NbNi5 in Cmmm by HSE06 → lowest optical phonon at the zone centre (negative if imaginary) 159.4 cm⁻¹
trigonal barium disilicide in P-3m1, -1.5% (0001) biaxial strain by r²SCAN → phonon-limited resistivity at 300 K 31.2 μΩ cm
CsLuGaF7 in Amm2 by DD-r²SCANH → calculated band gap 10.16 eV
Sr3FeNb2O9 in P-3m1 by MACE-MPA-0 (machine-learned potential) → lowest optical phonon at the zone centre (negative if imaginary) -98.34 cm⁻¹
InAl2As3 in I-4m2, keeping the InAl2P3 lattice by DD-r²SCANH → calculated smallest direct gap 2.326 eV
AlN (aluminum nitride), uniaxial [0001] strain of -1% by HSE06+BSE → refractive index at 589 nm with excitons 2.204; vs experimental value: unstrained AlN (P63mc): refractive index = 2.15 (infrared)
MgTiTeO6 in P312 by HSE06 → calculated smallest direct gap 4.126 eV
CsSbS2 in R-3m by PBEsol (remark: without LO-TO splitting) → highest zone-center phonon 251 cm⁻¹
ZrTiMoLi in F-43m by PBEsol → phonon-limited resistivity at 300 K 24.5 μΩ cm
WAl5 in R32, +3.6% uniaxial strain along [1-100] by PBEsol → lowest optical phonon at the zone centre (negative if imaginary) 139.9 cm⁻¹
Lu2AsBi in R-3m by HISS+SOC → calculated band gap 0.00 eV
CoSn2 in I4/mcm, +2.4% uniaxial strain along [100], other dimensions held by HSE06 → calculated band gap 0.00 eV
LiHClBr in Cm by rSCAN → calculated band gap 5.61 eV
B1 sodium bromide by r²SCAN → highest zone-centre vibration of the computed cell 154.2 cm⁻¹
NiSe2 in P-3m1 by PBEsol+DMFT → largest lasting moment of a d shell in the paramagnet 0.078 μB, largest instantaneous moment of a d shell 1.083 μB, mass enhancement of the quasiparticles 1.150
YGaOSe2 in P4/nmm by TPSS → hole mass (harmonic mean over directions) 0.447 m_e
Ti4O in Pm-3m by HSE06 (remark: doubtful: it includes the strain energy of another functional's geometry) → formation energy -1.14 eV per atom
Ca2CdO3 in Immm by SevenNet-0 (machine-learned potential) → shear modulus (Hill average) 58.20 GPa, Young's modulus (Hill average) 148.5 GPa, Poisson's ratio (Hill average) 0.276, longitudinal speed of sound in a polycrystal 6.276 km/s, transverse speed of sound in a polycrystal 3.493 km/s, elastic Debye temperature 481.0 K
MgGeAsP in I212121 by WC (remark: doubtful: it includes the strain energy of another functional's geometry) → formation energy -0.27 eV per atom
SrScSb in I4/mmm by SG4 → bulk modulus 47 GPa
RbMgTlF4 in I4mm, -2.4% (001) biaxial strain by r²SCAN+D4 (remark: without LO-TO splitting) → highest zone-center phonon 525 cm⁻¹
CrNi3S4 in P-43m by BEEF-vdW → volume 18.1 Å³ per atom
AgIr2Cu in P4/mmm by rev-vdW-DF2 → density of states within about 0.2 eV of the Fermi level 1.565 states/eV per atom, mean Fermi velocity 3.063 10⁵ m/s
Na6H4IBr in C2/m by PBEsol → shear modulus (Hill average) 10.46 GPa, Young's modulus (Hill average) 26.61 GPa, Poisson's ratio (Hill average) 0.272, longitudinal speed of sound in a polycrystal 3.678 km/s, transverse speed of sound in a polycrystal 2.060 km/s
YZrPtPd in F-43m by optB86b-vdW → volume 19.6 Å³ per atom
KNaAl2Po3Te in C2 by r²SCAN+SOC → hole mass (harmonic mean over directions) 0.476 m_e, energy of mixing from Na2Al2Po3Te and K2Al2Po3Te in the Fmm2 structure 5.858 meV/atom
CaZnLaAg in P4mm by PET-OMat-S (machine-learned potential) → bulk modulus 37 GPa
ordered Cd0.75Zn0.25S0.125Se0.875 in P3m1 by BEEF-vdW → electron effective mass 0.07 electron masses
ZrNiCu4 in F-43m by r²SCAN → lowest optical phonon at the zone centre (negative if imaginary) 99.23 cm⁻¹
ScZrInGa in P4mm by SevenNet-l3i5 (machine-learned potential) (remark: doubtful: it relaxed to a cell whose proportions differ from the given one's by over 8%) → shear modulus (Hill average) 22.36 GPa, Young's modulus (Hill average) 61.59 GPa, elastic constant C11 114.5 GPa, elastic constant C12 69.92 GPa, elastic constant C13 73.18 GPa, elastic constant C33 94.16 GPa
VCr3 in Immm by HSE06 → transverse speed of sound in a polycrystal 3.843 km/s, elastic Debye temperature 568.0 K
LaHfTaO6 in P42nm by PBEsol → lowest optical phonon at the zone centre (negative if imaginary) -41.86 cm⁻¹, mean electronic relative permittivity 4.940, long-wavelength refractive index (mean over directions) 2.223, birefringence (extraordinary less ordinary index) 0.058